Formula & Space group & System & Functional & Remark & Result \\
\hline
MoO2Cl2_ad on the Si termination of tetragonal MoSi2(112) already bearing H adatoms at an areal density of 7.3 nm⁻² & - & simulation cell of 1.24 nm² in the surface plane & rev-vdW-DF2 & the surface itself rearranges; the layer rearranges into a higher form than its reference, and a lower one may exist; an adsorbed state may be short-lived; it may split as it lands & shortest bond from adsorbate Mo to surface Mo 2.46 Å; shortest bond from adsorbate Mo to surface Si 2.70 Å; shortest bond from adsorbate O to surface Si 1.66 Å; longest Mo-Cl bond length within the adsorbate 2.38 Å; longest Mo-O bond length within the adsorbate 1.97 Å \\
amorphous mixed oxide of indium, gallium and zinc in the atomic proportions 2:1:1 & - & O atom (bonded to 1 In, 1 Ga and 1 Zn at 1.90 to 2.05 Å), no defects, quench #3 & HSE06 on r2SCAN geometries & such values missed their lab check; a learned potential made the glass & quadrupole coupling C_Q of ¹⁷O 5.94 MHz \\
indium gallium zinc oxide & P2/m & point defect F_i, ordered cations, spin moment of 2 μB in the +1 charge state and 1 μB in the 0 charge state, with the 0 state in a metastable geometry & HISS & the same atoms are lower as another defect; this method missed its lab check & transition level above valence band (+1/0) 0.90 eV; transition level below conduction band (+1/0) 3.14 eV \\
the aqueous cleavage of the Si-O bond of SiH(OH)2-OSiH3 (a cluster model of hydrogen silsesquioxane) by water & - & 3 further explicit waters, in pure water, associative path & PBE0-D3(BJ)/SMD//B3LYP-D4 & this method missed its lab check; in ωB97M-V/SMD it lies below a neighboring minimum, so is no barrier from that side & Gibbs energy of the first transition state relative to the separated reactants (Si-O forms and 2 H transfers, 25 °C) 73.0 kJ/mol; Gibbs energy of the second transition state relative to the separated reactants (Si-O breaks and H transfer, 25 °C) 68.6 kJ/mol \\
aqueous cleavage of the Si-H bond of Si(OSiH3)3-H (a cluster model of silicon's native oxide) by HO2⁻ (keeping its O-O bond) & - & microsolvated by 3 extra waters, 1 mol/L etchant, associative route & PBE0-D3(BJ)/SMD//B3LYP-D4 & this method missed its lab check; the change with temperature is unreliable & log10 of the Eyring rate per bond in s⁻¹ (80 °C, 1 mol/L of etchant) 4.5 \\
the gas-phase reaction MoO2Br2 + SiH3OH → MoO2(OSiH3)Br + HBr & - & second reactant: a molecular model of a lone silanol, in its smallest model; surface modeled: silica & ωB97M-V//ωB97X-D3(BJ) & - & Eckart tunneling factor at the highest transition state (100 °C) 1.5; Eckart tunneling factor at the highest transition state (200 °C) 1.3; Eckart tunneling factor at the highest transition state (300 °C) 1.2; Eckart tunneling factor at the highest transition state (400 °C) 1.1 \\
thallium interstitial in methylated silica glass (SiCOH) with two methyls per three silicon atoms & - & q = +1, mean over supercells & r²SCAN & not checked against measurements; the glass is a bond-switching model & barrier to migrate 10 Å from its lowest site 0.82 eV \\
asymmetric 61.9° grain boundary (1 -5 5)/(-7 -1 1) (Σ17) in bcc Mo & - & - & LAK + Landauer transport & the same calculation in r2SCAN missed its lab check; a form of nearly equal energy has another resistance & specific resistance 1.02 fΩ m²; mean electron reflection probability (incident from the (1 -5 5) grain) 53.1 %; mean electron reflection probability (incident from the (-7 -1 1) grain) 55.8 %; Landauer conductance per area 0.5308 ×10¹⁵ S/m² \\